DFT results

## Sn₃Ge₂Si₇ in P3m1
r²SCAN+SOC results
volume: 24.0 Å³/atom

## Ti4CoIr8Al3 in P4/mmm, at 8 GPa
HSEsol results
volume: 13.4 Å³/atom

## LaAuO₂ in Pnnm, (010)-plane biaxial strain: +1.5%
HSE06 results
volume: 17.5 Å³/atom

## SnHgSe₂ in P3m1
rev-vdW-DF2 results
volume: 31.3 Å³/atom

## Ba₂SnTe₃ in C2/c, (001)-plane biaxial strain: -1.5%
HSE06 results
volume: 39.8 Å³/atom

## TiP₂O₆F₂ in P-3
SevenNet-0+D3(BJ) (machine-learned potential) results
volume: 13.2 Å³/atom

## ordered MoS₀.₅Se₁.₅ in Pmm2
GFN1-xTB (tight binding) results
remark: doubtful: it relaxed to a cell whose proportions differ from the given one's by over 8%
volume: 19.6 Å³/atom

## ZrS₂O₆ in P-3m1
SCAN+rVV10 results
volume: 14.2 Å³/atom

## TiMoAs2 in Pmc21
PBEsol results
volume: 16.2 Å³/atom

## ordered CaSe₀.₈Te₀.₂ in I4/m
LDA results
volume: 25.5 Å³/atom

## Hg₃Be₂Se₃Te₂ in R3m, at a pressure of 4 GPa
PBEsol results
volume: 21.0 Å³/atom

## C₁₆H₁₁ISe in P1
r²SCAN+D4 results
volume: 11.7 Å³/atom